| Formula | Symmetry | Theory | Remark | Magnetic moment [μB per atom] |
|---|---|---|---|---|
| CuFeNdGe₂ | I-4m2 | r²SCAN | 4f moments left out | 0.00 |